Calculated properties

CaZrBi2 intermetallic in R-3m, rhombohedral (ε = +2.4% along [1-100], all other strain components zero) was studied in r²SCAN (remark: without LO-TO splitting), where its top optical phonon equals 175 cm⁻¹.
InGaAl2P2Sb2 in P2 (-1.2% biaxial strain in the (001) plane) was studied in M06, where its theoretical band gap equals 1.47 eV.
Within optB88-vdW, La3Zn2Al intermetallic in P4/mmm, tetragonal (remark: doubtful: it includes the strain energy of another functional's geometry) is found to have an energy of formation of -0.36 eV per atom.
Within r²SCAN, lead niobium oxide (PbNb2O6) in C2/m, monoclinic (remark: without LO-TO splitting) is found to have a top optical phonon of 834 cm⁻¹.
Within PBEsol+DMFT, Ti2AuC in R-3m is found to have a largest lasting moment of a d shell in the paramagnet of 0.098 μB, a largest instantaneous moment of a d shell of 1.548 μB and a mass enhancement of the quasiparticles of 1.100.
Within LAK, CdSeTe2Zn2 in P2, monoclinic (remark: doubtful) is found to have a hole mass (harmonic mean over directions) of 0.353 m_e.
AsCu3Te4 in I-42m, tetragonal was studied in HISS, where its density of states within about 0.2 eV of the Fermi level equals 0.086 states/eV per atom.
Within GGA-PBEsol, Pb2Ga2O5 in Ima2 is found to have a mean electron mass of 0.29 electron masses.
Within PET-OMat-S (machine-learned potential), MnAgZnIn in P4mm (-2.25% uniaxial strain along [110]) (remark: doubtful: it relaxed to a cell whose proportions differ from the given one's by over 8%) is found to have a lowest optical phonon at the zone centre (negative if imaginary) of 63.11 cm⁻¹.
Within r²SCAN+D3(BJ), F3SSe2Y3 in R32, rhombohedral is found to have a volume of 17.6 Å³ per atom.
Within rSCAN, ZrHfGe2Sb2 in P4mm is found to have a density of states within about 0.2 eV of the Fermi level of 0.323 states/eV per atom.
Within r²SCAN, indium gallium aluminum nitride (In4GaAlN6) in P3m1, trigonal (remark: without LO-TO splitting) is found to have a top optical phonon of 775 cm⁻¹.
Al4PAsSb2 in I-42m was studied in MACE-MPA-0 (machine-learned potential), where its bulk modulus equals 65 GPa.
Within WC, TiPtAuCu intermetallic in I-4m2, tetragonal is found to have a density of states within about 0.2 eV of the Fermi level of 0.864 states/eV per atom and a mean Fermi velocity of 1.575 10⁵ m/s.
1T-HfS2 in P-3m1 (at 2 GPa) was studied in rev-vdW-DF2, where its lowest optical phonon at the zone centre (negative if imaginary) equals 155.2 cm⁻¹, its mean lattice thermal conductivity at 300 K equals 13.97 W/(m K), its lattice thermal conductivity across the c axis at 300 K equals 18.30 W/(m K), its lattice thermal conductivity along the c axis at 300 K equals 5.304 W/(m K) and its mean lattice thermal conductivity at 300 K with a single isotope of each element equals 14.11 W/(m K).
ZrAuAl intermetallic in P6_3/mmc, hexagonal was studied in PET-OMAD-S (machine-learned potential), where its elastic constant C44 equals 59.80 GPa, its Poisson's ratio (Hill average) equals 0.302, its longitudinal speed of sound in a polycrystal equals 4.478 km/s, its transverse speed of sound in a polycrystal equals 2.383 km/s and its elastic Debye temperature equals 303.2 K.